{"formula": "Ru(0001) + (2×2)-O_hcp at θ = 1/4", "case": "reaction HfCl4 → HfCl3* + Cl* at a full inhibitor layer of butanethiol (bound by BuSH → C4H9S* + ½ H2; 5.7 per nm²), supercell area 1.76 nm², p_gas = 10 Pa", "xc": "transition-state theory on rev-vdW-DF2//r²SCAN+rVV10", "remark": "not checked against measurements; the inhibitors move aside, over an unknown barrier; the top may be a constrained point on the way into the layer; with estimated vibrations", "log10 of the forward rate constant from the adsorbed state (s⁻¹) at 250 °C": -13.1}
{"formula": "HfO2(-111) (monoclinic, hydroxylated, terminal OH 2.3/nm², bridging OH 2.3/nm²)", "case": "reaction Hf(NEtMe)4 → Hf(NEtMe)3* + NEtMe* (with further changes of bonds; Hf(NEtMe)4 = tetrakis(ethylmethylamido)hafnium), 1.31 nm² surface unit cell", "xc": "r²SCAN+rVV10", "remark": "crowded by its periodic images", "partial charge of the reacting O atom at the transition state from Bader analysis [e]": -1.32, "partial charge of the reacting N atom at the transition state from Bader analysis [e]": -1.24}
{"formula": "O-covered TiN(111) (1 ML O in the sites the next N layer would occupy), 1/3 of the O carrying H", "case": "reaction C5H13O2Si* + H2 → C5H14O2Si + H* at a full inhibitor layer of trimethoxy(propyl)silane (bound by Si(nPr)(OMe)3 + H* → SiC5H13O2* + CH4O; 1.8 per nm²), supercell area 1.62 nm², p_gas = 10 Pa", "xc": "transition-state theory on optB88-vdW//r²SCAN+rVV10", "remark": "r2SCAN+rVV10 missed its lab check on layers' densities and losses; a lower path may exist; with estimated vibrations", "log10 of the forward rate constant from the adsorbed state (s⁻¹) at 250 °C": -17.5}
{"formula": "methylated amorphous SiO2 (a model of SiOCH), with 2.8 Si-CH3 and 1.4 OH per nm², carrying the product of O-H* + Mo(C6H6)2 → O-Mo(C6H6)(C6H6·H)*", "case": "reaction Mo(C6H6)(C6H6·H)* + H2 → MoH(C6H6)* + C6H6·H2, supercell area 1.45 nm², p_gas = 10 Pa", "xc": "transition-state theory on rev-vdW-DF2//r²SCAN+rVV10", "remark": "not checked against measurements; a lower path may exist; one patch of a glass that a learned potential made; the slab may have a lower form; with estimated vibrations", "log10 of the forward rate constant from the adsorbed state (s⁻¹) at 250 °C": 1.9}
{"formula": "clean (110) surface of tungsten", "case": "reaction Zr(NMe2)4 → Zr(NMe2)3* + NMe2* (Zr(NMe2)4 = tetrakis(dimethylamido)zirconium) at a full inhibitor layer of aniline (bound by aniline → C6H6N* + ½ H2; 2.7 per nm²), supercell area 1.48 nm², p_gas = 10 Pa", "xc": "transition-state theory on r²SCAN+rVV10", "remark": "not checked against measurements; an unconfirmed saddle; the product can fall back, so it assumes a further step that takes 1 s; with estimated vibrations", "lg(r_net / s⁻¹) per site, competing pathways excluded, T = 150 °C": -19.4, "lg(r_net / s⁻¹) per site, competing pathways excluded, T = 250 °C": -17.0, "lg(r_net / s⁻¹) per site, competing pathways excluded, T = 350 °C": -15.8}
{"formula": "clean (111) surface of copper", "case": "(1-ethyl-1,4-cyclohexadiene)(ethylbenzene)ruthenium adsorbed on a full inhibitor layer of butanethiol (bound by BuSH → C4H9S* + ½ H2; 6.1 per nm²), 1.48 nm² surface unit cell", "xc": "r²SCAN+rVV10", "shortest H(molecule)–H(inhibitor) distance [Å]": 2.22, "vertical position of the precursor's Ru atom relative to the topmost non-hydrogen atom of the unperturbed layer, positive above [Å]": 4.2, "adsorbate net charge from Bader analysis [e]": 0.00}